Computed values

formula & space group & case & method & remark & result \\
\hline
Li$_{2}$O$_{3}$W & #15 & - & GGA-PBE & - & near-Fermi-level density of states (DOS, window half-width ≈ 0.4 eV) 0.216 states/eV per atom \\
Pb2SnNb3O9 & P4/mmm & +1.5% shear strain between [001] and [100] & WC & - & near-Fermi-level density of states (DOS, window half-width ≈ 0.4 eV) 0.344 states/eV per atom \\
MoN$_{4}$Ti$_{4}$V$_{3}$ & #25 & -1.5% biaxial strain in the (010) plane & GGA-PBEsol & - & near-Fermi-level density of states (DOS, window half-width ≈ 0.4 eV) 0.638 states/eV per atom; ΔE vs. the undeformed cell 8.518 meV/atom; average in-plane stress (tensile positive) -8.106 GPa \\
C$_{4}$NbSi$_{2}$Ta & #156 & P3m1 order with 10% unlike pairs & DFT-LDA & - & near-Fermi-level density of states (DOS, window half-width ≈ 0.4 eV) 0.291 states/eV per atom \\
AlAsGa$_{2}$N$_{2}$ & #156 & - & revTPSS & - & near-Fermi-level density of states (DOS, window half-width ≈ 0.4 eV) 0.168 states/eV per atom \\
Au2ZnSiH8 & P3m1 & - & DFT-LDA & doubtful & near-Fermi-level density of states (DOS, window half-width ≈ 0.4 eV) 0.137 states/eV per atom \\
CrO$_{6}$Os & #127 & - & LAK & - & near-Fermi-level density of states (DOS, window half-width ≈ 0.4 eV) 0.428 states/eV per atom \\
Mo$_{2}$NbS$_{8}$W & #44 & -0.5% biaxial strain in the (010) plane & PBE+D3(BJ) & - & near-Fermi-level density of states (DOS, window half-width ≈ 0.4 eV) 0.231 states/eV per atom; ΔE vs. the undeformed cell 0.759 meV/atom; average in-plane stress (tensile positive) -1.402 GPa \\
HfN$_{6}$Ta$_{3}$Ti$_{2}$ & #25 & +1.5% uniaxial strain along [001], other dimensions held & PW91 & - & near-Fermi-level density of states (DOS, window half-width ≈ 0.4 eV) 0.424 states/eV per atom \\
MoO$_{8}$RuTiW & #6 & on the lattice of HfMoWTiO8 & GGA-PBEsol & - & near-Fermi-level density of states (DOS, window half-width ≈ 0.4 eV) 0.483 states/eV per atom \\
C$_{2}$Ta$_{3}$V & #194 & - & GGA-PBE & - & near-Fermi-level density of states (DOS, window half-width ≈ 0.4 eV) 0.695 states/eV per atom; spin polarization ratio near the Fermi energy -0.98 %; maximum local spin moment 0.904 μ_B \\
LiPdGaF6 & P-31c & +2% biaxial strain in the (0001) plane, other dimensions held & r²SCAN & - & near-Fermi-level density of states (DOS, window half-width ≈ 0.4 eV) 0.568 states/eV per atom; ΔE vs. the undeformed cell 4.385 meV/atom; average in-plane stress (tensile positive) 3.723 GPa \\
Ti3AlC2 & P63/mmc & - & GGA-PBE & - & near-Fermi-level density of states (DOS, window half-width ≈ 0.4 eV) 0.320 states/eV per atom \\
CaMg2 & P63/mmc & - & r²SCAN & - & near-Fermi-level density of states (DOS, window half-width ≈ 0.4 eV) 0.611 states/eV per atom \\
HfO$_{8}$Ti$_{2}$W & #8 & +4.5% uniaxial strain along [010], other dimensions held & GGA-PBE & - & near-Fermi-level density of states (DOS, window half-width ≈ 0.4 eV) 0.344 states/eV per atom \\
Au$_{2}$CuSn$_{3}$ & #164 & +1.5% uniaxial strain along [0001] & r²SCAN & - & near-Fermi-level density of states (DOS, window half-width ≈ 0.4 eV) 0.335 states/eV per atom; ΔE vs. the undeformed cell 1.940 meV/atom; σ$_{uniaxial}$ (tensile > 0) 1.862 GPa \\
Ge$_{2}$Ni$_{5}$Ru$_{2}$Si$_{2}$ & #156 & - & LAK & - & near-Fermi-level density of states (DOS, window half-width ≈ 0.4 eV) 0.573 states/eV per atom \\
N$_{2}$NbTi & #227 & - & r²SCAN & - & near-Fermi-level density of states (DOS, window half-width ≈ 0.4 eV) 0.429 states/eV per atom \\
ordered Zr$_{0.5}$Ti$_{0.5}$Si$_{2}$ & #12 & - & LAK & - & near-Fermi-level density of states (DOS, window half-width ≈ 0.4 eV) 0.232 states/eV per atom \\
PtSiTi & #62 & on the lattice of TiCoSi & GGA-PBE & - & near-Fermi-level density of states (DOS, window half-width ≈ 0.4 eV) 0.365 states/eV per atom \\
monoclinic CoSb2 & P21/c & +0.5% uniaxial strain along [100] & GGA-PBE & - & near-Fermi-level density of states (DOS, window half-width ≈ 0.4 eV) 0.312 states/eV per atom; ΔE vs. the undeformed cell 0.217 meV/atom; σ$_{uniaxial}$ (tensile > 0) 0.796 GPa \\
CIrS$_{4}$ & #14 & +1.5% uniaxial strain along [100] & r²SCAN & - & near-Fermi-level density of states (DOS, window half-width ≈ 0.4 eV) 0.124 states/eV per atom \\
chromium mononitride (CrN) & #139 & +1.5% shear strain between [110] and [001] & DFT-LDA & doubtful & near-Fermi-level density of states (DOS, window half-width ≈ 0.4 eV) 0.784 states/eV per atom \\
FeMn$_{2}$Te$_{3}$ & #167 & at 4 GPa & GGA-PBE & - & near-Fermi-level density of states (DOS, window half-width ≈ 0.4 eV) 1.045 states/eV per atom; spin polarization ratio near the Fermi energy -32.46 %; maximum local spin moment 2.407 μ_B \\
Co9S8 & Fm-3m & -3% uniaxial strain along [001], other dimensions held & r²SCAN & - & near-Fermi-level density of states (DOS, window half-width ≈ 0.4 eV) 0.387 states/eV per atom; ΔE vs. the undeformed cell 11.02 meV/atom; σ$_{uniaxial}$ (tensile > 0) -8.879 GPa \\
Ta2Mo2Co11Ni & Amm2 & - & GGA-PBE & - & near-Fermi-level density of states (DOS, window half-width ≈ 0.4 eV) 0.900 states/eV per atom; spin polarization ratio near the Fermi energy -6.39 %; maximum local spin moment 0.317 μ_B \\
W3VS4Se4 & P-6m2 & - & DFT-LDA & - & near-Fermi-level density of states (DOS, window half-width ≈ 0.4 eV) 0.247 states/eV per atom; maximum local spin moment 0.031 μ_B \\
IrAl2 & I4/mcm & on the lattice of IrCo2 & revPBE & - & near-Fermi-level density of states (DOS, window half-width ≈ 0.4 eV) 0.450 states/eV per atom \\
FeGeSn & #46 & spins ferromagnetic & GGA-PBE & - & near-Fermi-level density of states (DOS, window half-width ≈ 0.4 eV) 0.563 states/eV per atom; spin polarization ratio near the Fermi energy -25.06 %; maximum local spin moment 1.414 μ_B \\
Mo$_{2}$Re$_{2}$S$_{7}$Se & #156 & +3% biaxial strain in the (0001) plane & DFT-LDA & - & near-Fermi-level density of states (DOS, window half-width ≈ 0.4 eV) 0.446 states/eV per atom \\
CoCuAl2 & Cmmm & - & DFT-LDA & doubtful & near-Fermi-level density of states (DOS, window half-width ≈ 0.4 eV) 0.605 states/eV per atom \\
PtSSe & #156 & - & PBE+D3(BJ) & - & near-Fermi-level density of states (DOS, window half-width ≈ 0.4 eV) 0.210 states/eV per atom \\